| Crystal | Symmetry | Case | Method | Length of the shortest F–Ga bond at the defect center in a supercell of 72 lattice sites with single-k-point sampling [angstrom] | d(F–Ga) (2nd shortest bond at the defect, 72-site cell, 1 k-point) [angstrom] |
|---|---|---|---|---|---|
| wurtzite GaN | P63mc | interstitial F next to interstitial F, charge -2, Cs symmetry | HSE06 at r²SCAN's lattice | 1.916 | 1.923 |